Computed values

Q: What does PBEsol give for CsTaTeO6 (P312, trigonal)?
A: The hole effective mass (harmonic mean over directions) is 1.767 m_0, the arithmetic mean of the Voigt and Reuss shear moduli is 21.54 GPa, the E_VRH is 56.77 GPa, the stiffness matrix element C11 is 148.8 GPa and the stiffness matrix element C12 is 85.32 GPa.

Task: estimate the BLYP result for CuSnO2 (P6_3/mmc, hexagonal).
Answer: net spin moment 0.29 μB/atom